{"formula": "hexagonal VGaC2", "sg": "P6_3mc", "xc": "LDA", "computed band gap [eV]": 0.3}
{"formula": "monoclinic Hf3SSe3Te2", "sg": "Cm", "xc": "r²SCAN+D3(BJ)", "computed direct band gap [eV]": 0.453}
{"formula": "rhombohedral Ga2AlInO6", "sg": "R3", "xc": "PBE+D3", "electron band mass [m₀]": 0.24}
{"formula": "Bi3Sb3Se2STe6", "case": "two-dimensional (2D) nanosheet", "xc": "HSE06@PBE", "remark": "doubtful", "electron affinity χ [eV]": 3.8}